Calculated properties

- Sb for Si in the film (site 1, with 2 Ti and 3 Si as neighbours) at a contact of amorphous Ti0.33Si0.67 on Si, sample 2: r2SCAN (VASP, relaxed, spin orbit: False) segregation energy relative to the bulk -1.18 eV, ΔSBH for electrons -0.148 eV, volume change on adding the dopant 14.4 Å^3
- As replacing Ge at site 1 of an amorphous Ti0.50(Si,Ge)0.50 film in contact with Si0.5Ge0.5 (sample 16, coordination: 3 Ti, 1 Ge, 1 Si): r2SCAN (VASP, relaxed) segregation energy relative to the bulk -1.42 eV, ΔSBH for electrons 0.0024 eV, volume change on adding the dopant 0.680 Å^3
- Si hopping along C(for Si⁰)-C(for Si¹⁺)-O at a Si(110)/SiO2 interface, model A (entry 46: Si-Si 2.36 Å, Si-O-Si 146°) at -2.0% strain: r2SCAN (VASP, on a learned potential's structure) energy difference for the hop (final minus initial) -0.414 eV, diffusion barrier 0.744 eV
- a Σ19(116) grain boundary in W with B in hole 1 and B in hole 2: r2SCAN (our DFT code, on a learned potential's structure, mesh ang: 32) average segregation energy per defect -3.43 eV, specific grain-boundary energy -0.766 J m-2
- In_i in the a-Ti0.50(Si,Ge)0.50 layer of a contact to Si0.5Ge0.5 (site 3, coordination 4 Ti + 3 Ge + 3 Si, sample 17): HSE06 (our DFT code, unrelaxed) segregation energy relative to the bulk 0.488 eV, ΔSBH for electrons 0.023 eV
- amorphous Ti0.50Si0.50 contact on Si (sample 7) with Se in place of the Si atom at site 8 in the film (adjacent to 8 Ti and 1 Si): a tunnelling model on r2SCAN (VASP, relaxed, force limit: 0.01) log10 of the specific contact resistivity in Ω·cm² -9.19
- C-substituted (20-21) grain boundary of Ru (small-volume site): PET-MAD (a learned potential) average segregation energy per defect -0.0246 eV, specific grain-boundary energy 0.807 J m-2, excess volume Vex 0.442 angstrom
- Σ = 13 (510) copper grain boundary with C inserted in cavity 1 and a second C in place of the loosely packed Cu atom: r2SCAN meta-GGA average segregation energy per defect -1.17 eV, specific grain-boundary energy -0.194 J m-2, excess volume Vex 0.853 angstrom, RA 0.6731 fΩ m²
- As atom migrating along the Si⁰–Si³⁺–S linkage (S-for-O substitution) at the interface between (110) silicon and SiO2 (entry 43 of model A, Si–Si distance 2.37 Å, Si–O–Si angle 145°) subjected to +5.0% strain: PET-MAD (a learned potential) energy difference for the hop (final minus initial) 1.12 eV, diffusion barrier 1.40 eV
- In_Si at the a-Ti0.50Si0.50/Si contact (sample 10, plane 1, site 3, neighbours: 2 Ti, 3 Si): r2SCAN (VASP, relaxed) segregation energy relative to the bulk -1.26 eV, ΔSBH for electrons 0.120 eV, volume change on adding the dopant 10.2 Å^3
- P hopping along O-Sn(for Si⁴⁺)-O at a Si(001)/SiO2 interface, model A (around 28: Si-O-Si 148° and 148°): PET-MAD (a learned potential) energy difference for the hop (final minus initial) 0.249 eV, diffusion barrier 0.456 eV
- oxygen chemisorbed on a one-atom-thick vanadium overlayer on the (111) face of platinum at +4 percent strain: PET-MAD (a learned potential) Ead of O at 1/4 ML coverage -6.64 eV, adsorption energy of oxygen on increasing the coverage from 1/4 to 1/2 ML -6.25 eV, differential O adsorption energy from 1/2 to 1 ML -5.60 eV, ω⊥ of adsorbed O at θ = 1/4 ML 480 cm⁻¹